crystal  symmetry  case  method  modulus of rigidity [GPa]  elastic modulus [GPa]  experiment
V4MoC5  P-6m2  -  DFT (PBE)  232  557  -
Sc2ZrNi4Si4  Immm  -  DFT (PBE)  99  243  -
MgAu3  Pm-3m  -  DFT (r2SCAN)  22.8  64.6  -
ordered Sr0.75Ca0.25O  Pm-3m  -  DFT (r2SCAN)  64  157  -
tetragonal WSi2  I4/mmm  -  DFT (r2SCAN)  208  482  shear modulus = 204 GPa, Young's modulus = 467.9 GPa
TlGeTe2  C2/c  -  r2SCAN+rVV10  13  34  -
YPt2B2  C2/c  no spin  DFT (PBE)  59  158  -
Nb2VAlB8  P6/mmm  -  DFT (r2SCAN)  188  453  -
trirutile Li2GeF6  -  -  DFT (r2SCAN)  35.2  88  -
Sc2OTe2  I4/mmm  -  r2SCAN+rVV10  26  62  -
GdCo2Ni4Si4  C2/m  -  DFT (r2SCAN)  76  198  -
MgNi3B2  P6222  -  DFT (r2SCAN)  97  252  -
YCuS2  Pnma  -  r2SCAN+rVV10  32  85  -
TiRh3  Pm-3m  -  DFT (PBE)  129  326  -
PbC6ClF  P1  -  r2SCAN+rVV10  49  123  -
MgZrF6  R-3  -  DFT (r2SCAN)  23.9  42  -
SrTa2O6  P-31m  -  DFT (r2SCAN)  47  122  -
Ce2PdIn8  P4/mmm  -  DFT (PBE)  33.5  84  -
TaNi3  Pmmn  -  DFT (r2SCAN)  90  241  -
Cs3Fe2W9O30  P1  -  r2SCAN+U  41  109  -
Rb2W3Mo3S6  P-6  -  r2SCAN+rVV10  24  60  -
pyrite-type OsTe2  -  non-spin-polarized  DFT (r2SCAN)  98  239  -
YCoGa3Ge  I4mm  -  DFT (r2SCAN)  56.7  142  -
Pt4Sn6Bi3Sb3  R3  -  DFT (r2SCAN)  34  90  -